## 3-atom Ag cluster on the Cu(111) surface, lowest form found, unreacted with the surface
GGA-PBEsol results
remark: the same calculation in r2SCAN+rVV10 missed its lab check
cluster binding energy per atom vs. separated adatoms on the surface (positive = bound): 0.11 eV
ΔE for detaching one adatom to infinite separation on the surface: 0.21 eV
formation energy per atom relative to the bulk metal: 0.35 eV
average binding energy per atom of the supported cluster, free-atom reference (positive = bound): 2.73 eV

## a 3-atom Rh cluster on bare RuO2(110), lowest form found, unreacted with the surface
GGA-PBEsol results
remark: the same calculation in r2SCAN+rVV10 missed its lab check; includes a change of the slab's own moment; the slab's magnetism may be an artefact; its magnetic state differs between methods
cluster binding energy per atom vs. separated adatoms on the surface (positive = bound): 0.81 eV
ΔE for detaching one adatom to infinite separation on the surface: 1.27 eV

## cluster of 5 rhodium atoms on the (101) face of α-cristobalite SiO2 bearing 4.9 silicon-bound CH3 groups per square nanometer, lowest form found, unreacted with the surface
GGA-PBEsol results
remark: the same calculation in r2SCAN+rVV10 missed its lab check; an atom lies within the surface; rests on an intact structure that is metastable against reacting with the surface
cluster binding energy per atom vs. separated adatoms on the surface (positive = bound): 1.30 eV
ΔE for detaching one adatom to infinite separation on the surface: 1.70 eV

## a 4-atom Mo cluster on bare α-Al2O3(0001), lowest form found, unreacted with the surface
GGA-PBEsol results
remark: the same calculation in r2SCAN+rVV10 missed its lab check; the flat form isn't level
cluster binding energy per atom vs. separated adatoms on the surface (positive = bound): 2.81 eV
ΔE for detaching one adatom to infinite separation on the surface: 3.48 eV
formation energy per atom relative to the bulk metal: 2.72 eV
average binding energy per atom of the supported cluster, free-atom reference (positive = bound): 4.40 eV
energy required to break up into separate 2- and 2-atom clusters on the surface: 3.50 eV

## a 5-atom In cluster on Si(100)-(2×1), with one H on each dimer atom, lowest form found, unreacted with the surface
GGA-PBEsol results
remark: the same calculation in r2SCAN+rVV10 missed its lab check; a larger cell may hold a lower, longer shape; rests on an intact structure that is metastable against reacting with the surface; the flat form isn't level
cluster binding energy per atom vs. separated adatoms on the surface (positive = bound): 0.34 eV
ΔE for detaching one adatom to infinite separation on the surface: 0.46 eV
average binding energy per atom of the supported cluster, free-atom reference (positive = bound): 1.78 eV
energy required to break up into separate 3- and 2-atom clusters on the surface: 0.81 eV

## a 3-atom Mo cluster on W(110), lowest form found, unreacted with the surface
r2SCAN+rVV10 results
remark: this method missed its lab check
cluster binding energy per atom vs. separated adatoms on the surface (positive = bound): 0.15 eV
ΔE for detaching one adatom to infinite separation on the surface: 0.30 eV
formation energy per atom relative to the bulk metal: 0.60 eV
average binding energy per atom of the supported cluster, free-atom reference (positive = bound): 5.39 eV

## InP(110)-supported Ru_3 cluster (bare support), lowest form found, including any reaction with the surface
rev-vdW-DF2 results
remark: the same calculation in r2SCAN+rVV10 missed its lab check; an atom lies within the surface; it reacts with the surface, and a lower structure may well be missing
cluster binding energy per atom vs. separated adatoms on the surface (positive = bound): 1.26 eV
formation energy per atom relative to the bulk metal: 0.97 eV
average binding energy per atom of the supported cluster, free-atom reference (positive = bound): 6.19 eV

## 2-atom Cu cluster on bare NiSi(010), in the setting Pnma, whose b is the shortest axis, lowest form found, including any reaction with the surface
RPBE results
remark: the same calculation in r2SCAN+rVV10 missed its lab check; may include a change of the surface itself; it reacts with the surface, and a lower structure may well be missing; the thin slab distorts; the surface is metastable, as it has a lower form
cluster binding energy per atom vs. separated adatoms on the surface (positive = bound): 0.00 eV
formation energy per atom relative to the bulk metal: -0.16 eV
average binding energy per atom of the supported cluster, free-atom reference (positive = bound): 3.20 eV

## Ir_4 cluster on monolayer WSe2, lowest form found, unreacted with the surface
GGA-PBEsol results
remark: the same calculation in r2SCAN+rVV10 missed its lab check
cluster binding energy per atom vs. separated adatoms on the surface (positive = bound): 1.39 eV
ΔE for detaching one adatom to infinite separation on the surface: 2.23 eV
formation energy per atom relative to the bulk metal: 3.54 eV
average binding energy per atom of the supported cluster, free-atom reference (positive = bound): 4.84 eV

## a 5-atom Ir cluster on TiN(111), with a full layer of NH in the places of the next N, lowest form found, unreacted with the surface
RPBE results
remark: the same calculation in r2SCAN+rVV10 missed its lab check; rests on an intact structure that is metastable against reacting with the surface; an idealized termination
cluster binding energy per atom vs. separated adatoms on the surface (positive = bound): 1.44 eV
ΔE for detaching one adatom to infinite separation on the surface: 2.52 eV
formation energy per atom relative to the bulk metal: 2.73 eV
average binding energy per atom of the supported cluster, free-atom reference (positive = bound): 3.80 eV
energy required to break up into separate 3- and 2-atom clusters on the surface: 3.32 eV

## 5-atom Au cluster on bare Ta-terminated θ-TaN(0001), lowest form found, unreacted with the surface
GGA-PBEsol results
remark: the same calculation in r2SCAN+rVV10 missed its lab check
cluster binding energy per atom vs. separated adatoms on the surface (positive = bound): 0.00 eV
ΔE for detaching one adatom to infinite separation on the surface: 0.02 eV
formation energy per atom relative to the bulk metal: -0.87 eV
average binding energy per atom of the supported cluster, free-atom reference (positive = bound): 4.60 eV
energy required to break up into separate 3- and 2-atom clusters on the surface: 0.03 eV

## 5-atom Ir cluster on the Ag(111) surface, lowest form found, unreacted with the surface
GGA-PBEsol results
remark: the same calculation in r2SCAN+rVV10 missed its lab check; rests on an intact structure that is metastable against reacting with the surface; the program warned about an electronic state
cluster binding energy per atom vs. separated adatoms on the surface (positive = bound): 2.10 eV
ΔE for detaching one adatom to infinite separation on the surface: 2.65 eV
formation energy per atom relative to the bulk metal: 2.41 eV
average binding energy per atom of the supported cluster, free-atom reference (positive = bound): 5.97 eV
energy required to break up into separate 3- and 2-atom clusters on the surface: 3.62 eV

## GaN(10-10)-supported Co_2 cluster (bare support), lowest form found, unreacted with the surface
HSE06+D3(BJ)//r2SCAN+rVV10 results
remark: the same calculation in r2SCAN+rVV10 missed its lab check
cluster binding energy per atom vs. separated adatoms on the surface (positive = bound): 0.03 eV
ΔE for detaching one adatom to infinite separation on the surface: 0.05 eV
average binding energy per atom of the supported cluster, free-atom reference (positive = bound): 2.40 eV

## 6-atom Sb cluster on the Ta(110) surface, lowest form found, unreacted with the surface
RPBE results
remark: the same calculation in r2SCAN+rVV10 missed its lab check
cluster binding energy per atom vs. separated adatoms on the surface (positive = bound): -0.06 eV
ΔE for detaching one adatom to infinite separation on the surface: -0.26 eV
average binding energy per atom of the supported cluster, free-atom reference (positive = bound): 3.94 eV
energy required to break up into separate 4- and 2-atom clusters on the surface: -0.19 eV
energy required to break up into separate 3- and 3-atom clusters on the surface: -0.21 eV

## GaAs(110)-supported Cu_4 cluster (bare support), lowest form found, unreacted with the surface
HSE06+D3(BJ)//r2SCAN+rVV10 results
remark: the same calculation in r2SCAN+rVV10 missed its lab check; an atom lies within the surface; rests on an intact structure that is metastable against reacting with the surface
cluster binding energy per atom vs. separated adatoms on the surface (positive = bound): 0.72 eV
average binding energy per atom of the supported cluster, free-atom reference (positive = bound): 2.83 eV
energy required to break up into separate 2- and 2-atom clusters on the surface: 0.41 eV

## Cu_3 cluster on the clean m-ZrO2(-111) surface, lowest form found, unreacted with the surface
GGA-PBEsol results
remark: the same calculation in r2SCAN+rVV10 missed its lab check
cluster binding energy per atom vs. separated adatoms on the surface (positive = bound): 0.98 eV
ΔE for detaching one adatom to infinite separation on the surface: 1.02 eV
formation energy per atom relative to the bulk metal: 1.65 eV
average binding energy per atom of the supported cluster, free-atom reference (positive = bound): 2.43 eV